DFT results

atomic S adsorbed on Si(100)-(2×1), with one H on each dimer atom, coverage 0.85 per nm²
functional: r2SCAN+rVV10
remark: a bond of the surface opens
shortest bond from adsorbate S to surface Si: 2.16 Å

atomic S adsorbed on α-cristobalite SiO2(101) with 4.9 single silanols per nm², surface concentration 0.61E14 cm-2
functional: r2SCAN+rVV10
remark: at best metastable, as a reacted form is lower in r2SCAN+rVV10; a bond of the surface opens
shortest bond from adsorbate S to surface Si: 2.11 Å
shortest bond from adsorbate S to surface O: 1.67 Å

atomic S adsorbed on bare NiSi(010), in the setting Pnma, whose b is the shortest axis, surface concentration 0.89E14 cm-2
functional: vdW-DF2
remark: the thin slab distorts; the surface is metastable, as it has a lower form; a bond of the surface opens
shortest bond from adsorbate S to surface Si: 2.26 Å